DFT results

At the LAK on r2SCAN geometries level, an O atom (bonded to 1 Ga and 2 Zn; 1.74 Å from the defect) at interstitial H (charge +1; as a hydroxyl; nearest metals In at 2.5 Å, In at 2.7 Å, In at 2.7 Å, Zn at 2.7 Å and Ga at 2.7 Å) in a-InGaZnO4 (cooling rate 3 K/ps) (remark: such values missed their lab check; a learned potential made the glass) shows a quadrupole coupling C_Q of ¹⁷O of 3.47 MHz.